DFT results

formula  symmetry  system  method  remark  result
beta-silicon nitride  P63/m  native N interstitial (N_{i}), net spin 1 μB at charge 0 and 0 μB at charge -1, in a metastable form at charge 0  r²SCAN  -  ΔQ in the one-dimensional configuration coordinate diagram (0/-1) 2.30 amu^½ Å; ΔR_max between charge states 0 and -1 0.33 Å
C  Fd-3m  Cu on C's site, net spin 3 μB at charge 0 and 2 μB at charge -1  HSE06  -  ΔQ in the one-dimensional configuration coordinate diagram (0/-1) 0.86 amu^½ Å; ΔR_max between charge states 0 and -1 0.09 Å
interstitial C near the interface of SiO2 on the polar faces of 4H-SiC  -  1.0 Å into the amorphous SiO2 from interface 1, the Si face, (0001), of 4H-SiC against SiO2, bonded to 1 H + 1 O + 1 Si at charge +2, bonded to 1 O + 3 Si at charge -2  HSE06  one site in one model; one charge is only metastable; the defect moves or rebonds away from this site; this method missed its lab check; includes rebonding  ΔQ = (Σ mi ΔR_i²)^½ between charge states 0 and -2 7.5 amu^½ Å
wurtzite gallium nitride  -  Si-on-N substitution (SiN), net spin 0 μB at charge +3 and 1 μB at charge +2  r²SCAN  it has rearranged away from the named sites; one charge is never the lowest (negative U); the same atoms are lower as another defect  ΔQ in the one-dimensional configuration coordinate diagram (+3/+2) 2.82 amu^½ Å; ΔR_max between charge states +3 and +2 0.19 Å